Computed values

DFT-r2SCAN predicts that orthorhombic HfPdZn [Cmcm] has an elastic stiffness C11 of 224 GPa, an elastic stiffness C12 of 126 GPa, an elastic stiffness C13 of 98.6 GPa, an elastic stiffness C22 of 192 GPa, an elastic stiffness C23 of 132 GPa and an elastic stiffness C33 of 238 GPa. DFT-r2SCAN gives orthorhombic La2Mg4CoRh [Amm2] a logarithmic derivative of the magnetic moment with respect to volume of 1.19 and a bulk modulus of 50.6 GPa. DFT-r2SCAN gives TbCuB5O10 [Ibam] (remark: 4f levels left out; 4f moments left out) a dE_g/dP of -9.1 meV/GPa, a calculated change in band gap per unit volumetric strain of 1.00 eV, a calculated direct-gap volume deformation potential a_V of 1.01 eV, a logarithmic derivative of the magnetic moment with respect to volume of 0.07 and a bulk modulus of 110 GPa. DFT-r2SCAN predicts that monoclinic SrYBO4 [P21/m] has an average partial charge on strontium by Bader partitioning of 1.64 e, an average partial charge on yttrium by Bader partitioning of 2.21 e, an average partial charge on boron by Bader partitioning of 2.39 e and an average partial charge on oxygen by Bader partitioning of -1.56 e.